Calculations on As2 Ca1 Ni2 Y1 (P-3m1) with r2SCAN yield an interband imaginary permittivity ε″ at 0.5 eV of 26, an interband imaginary permittivity ε″ at 0.75 eV of 39, an interband imaginary permittivity ε″ at 1 eV of 21, an interband imaginary permittivity ε″ at 1.25 eV of 13, an interband imaginary permittivity ε″ at 1.5 eV of 11 and an interband imaginary permittivity ε″ at 2 eV of 9.3.
With r2SCAN, we obtain for Co2 Sb3 Te1 (Pm) an interband imaginary permittivity ε″ at 3 eV of 26 and an interband imaginary permittivity ε″ at 5 eV of 8.8.
With r2SCAN, we obtain for Ba1 Ni1 Sn1 (Pnma) an interband imaginary permittivity ε″ at 0.5 eV of 57, an interband imaginary permittivity ε″ at 0.75 eV of 38, an interband imaginary permittivity ε″ at 1 eV of 26, an interband imaginary permittivity ε″ at 1.25 eV of 17, an interband imaginary permittivity ε″ at 1.5 eV of 13 and an interband imaginary permittivity ε″ at 2 eV of 10.
Calculations on Al2 Pt7 Sr3 (R-3m) with r2SCAN yield an interband imaginary permittivity ε″ at 3 eV of 9.0 and an interband imaginary permittivity ε″ at 5 eV of 4.9.
Calculations on TbPt2Sn (P63/mmc) with r2SCAN yield an interband imaginary permittivity ε″ at 3 eV of 10 and an interband imaginary permittivity ε″ at 5 eV of 8.7.
Calculations on YIrGe (P4/nmm) with r2SCAN yield an interband imaginary permittivity ε″ at 0.5 eV of 27, an interband imaginary permittivity ε″ at 0.75 eV of 34, an interband imaginary permittivity ε″ at 1 eV of 29, an interband imaginary permittivity ε″ at 1.25 eV of 25, an interband imaginary permittivity ε″ at 1.5 eV of 15 and an interband imaginary permittivity ε″ at 2 eV of 18.
With r2SCAN, we obtain for Ag8Ga2Al3 (C2/m) an interband imaginary permittivity ε″ at 0.5 eV of 93, an interband imaginary permittivity ε″ at 0.75 eV of 60, an interband imaginary permittivity ε″ at 1 eV of 42, an interband imaginary permittivity ε″ at 1.25 eV of 39, an interband imaginary permittivity ε″ at 1.5 eV of 33 and an interband imaginary permittivity ε″ at 2 eV of 25.
Calculations on Ga4 Ru2 Sc3 (C2/m) with r2SCAN yield an interband imaginary permittivity ε″ at 0.5 eV of 26, an interband imaginary permittivity ε″ at 0.75 eV of 31, an interband imaginary permittivity ε″ at 1 eV of 32, an interband imaginary permittivity ε″ at 1.25 eV of 27, an interband imaginary permittivity ε″ at 1.5 eV of 32 and an interband imaginary permittivity ε″ at 2 eV of 23.
With r2SCAN, we obtain for Au1 Ba1 Ca1 Pd1 (R3m) an interband imaginary permittivity ε″ at 0.5 eV of 23, an interband imaginary permittivity ε″ at 0.75 eV of 23, an interband imaginary permittivity ε″ at 1 eV of 21, an interband imaginary permittivity ε″ at 1.25 eV of 16, an interband imaginary permittivity ε″ at 1.5 eV of 21 and an interband imaginary permittivity ε″ at 2 eV of 11.
Calculations on Hf2 Sn1 Ta1 (P4/mmm) with r2SCAN yield an interband imaginary permittivity ε″ at 3 eV of 17 and an interband imaginary permittivity ε″ at 5 eV of 12.
Calculations on Ge2 La1 Nb2 (I4/mmm) with r2SCAN yield an interband imaginary permittivity ε″ at 0.5 eV of 19, an interband imaginary permittivity ε″ at 0.75 eV of 20, an interband imaginary permittivity ε″ at 1 eV of 17, an interband imaginary permittivity ε″ at 1.25 eV of 22, an interband imaginary permittivity ε″ at 1.5 eV of 27 and an interband imaginary permittivity ε″ at 2 eV of 24.
Calculations on Cu1 Ge1 Pd5 (C2/c) with r2SCAN yield an interband imaginary permittivity ε″ at 3 eV of 10 and an interband imaginary permittivity ε″ at 5 eV of 5.1.
Calculations on Ga2 Mg1 Zr1 (P4/mmm) with r2SCAN yield an interband imaginary permittivity ε″ at 3 eV of 19 and an interband imaginary permittivity ε″ at 5 eV of 11.
Calculations on Co1 Ni1 V1 Zn1 (F-43m) with r2SCAN yield an interband imaginary permittivity ε″ at 3 eV of 26 and an interband imaginary permittivity ε″ at 5 eV of 5.6.
Calculations on NiRh3Ga2 (P4/mmm) with r2SCAN yield an interband imaginary permittivity ε″ at 3 eV of 13 and an interband imaginary permittivity ε″ at 5 eV of 5.4.
With r2SCAN, we obtain for Ir2 Mg3 P2 (Cmcm) an interband imaginary permittivity ε″ at 0.5 eV of 51, an interband imaginary permittivity ε″ at 0.75 eV of 33, an interband imaginary permittivity ε″ at 1 eV of 26, an interband imaginary permittivity ε″ at 1.25 eV of 25, an interband imaginary permittivity ε″ at 1.5 eV of 20 and an interband imaginary permittivity ε″ at 2 eV of 12.